Calculated properties

tetragonal CsAuCl3 perovskite (I4/mmm), element: Au; PBEsol+U+V; mean Hubbard parameter U from linear-response calculations 6.44 eV; metal–ligand Hubbard ⟨V⟩ (LR) 0.06 eV; PBEsol+U+V d-orbital weight at the VBM 41 %